DFT results

[r2SCAN+rVV10] Si(100)-(2×1), with one NH2 and one H on each dimer, and every NH2 on the same side of the row, MoO2Cl2 adsorbed on a full inhibitor layer of butanethiol (bound by BuSH + NH2* → C4H9S* + NH3; 3.4 per nm²), 1.18 nm² cell: nearest-neighbor distance from the molecule's Mo to inhibitor H = 3.16 Å, height of the precursor Mo atom above the topmost heavy atom of the undisturbed layer = 1.3 Å
[r2SCAN+rVV10] bare W(110), MoOF4 adsorbed on a full inhibitor layer of butanethiol (bound by BuSH → C4H9S* + ½ H2; 6.1 per nm²), less one molecule per cell,, 1.48 nm² cell (remark: it binds more strongly between the inhibitors; the adsorbed precursor is ionized, so this holds only at about one per cell; the reference layer relaxed to a lower form): nearest-neighbor distance from the molecule's Mo to inhibitor H = 3.01 Å, height of the precursor Mo atom above the topmost heavy atom of the undisturbed layer = 0.6 Å, net Bader charge of the adsorbed molecule = -0.81 e